Simulation summary

- indium copper oxide (InCuO) [Aem2]: MACE-MPA-0 (machine-learned potential) average volume per atom 17 Å^3/atom
- thorium iron selenide (ThFeSe3) [Cmcm]: GGA-PBEsol average volume per atom 20 Å^3/atom